DFT results

[LDA] HfV2N (space group Cmmm): DOS within ~0.2 eV of E_F = 1.058 states/eV per atom, Fermi velocity averaged over the Fermi surface = 2.041 10⁵ m/s
[SevenNet-l3i5 (machine-learned potential)] hexagonal Fe₂BC (space group P6̄m2, No. 187): heat of formation = 0.07 eV atom⁻¹